Crystal & Space group & Case & Method & Remark & Result \\
\hline
W & Im-3m & solute Mn on the (110) surface, unreconstructed, with the step along [1-11], on the vicinal (5 4 -1) surface with terraces 11.6 Å wide, one Mn per 8.2 Å of step, with Mn in place of a top-layer W atom at the step's foot & DFT (PBEsol) & - & height h above the ideal (unrelaxed) step edge -2.28 angstrom; Δx from the unrelaxed step edge (+x towards the lower terrace) 1.28 angstrom; minimum Mn-W distance 2.61 angstrom \\
H loss from SiH4* to give SiH3* and H* on the Si-terminated (110) facet of Mo3Si already carrying 7.4 Br adatoms per nm² & - & supercell area of 1.35 nm² & harmonic transition-state theory on RPBE//rev-vdW-DF2 & the layer rearranges into a higher form than its reference, and a lower one may exist; an adsorbed state may be short-lived & log10 of the reverse reaction rate per site in s⁻¹ at unit coverages and 300 °C 11.0 \\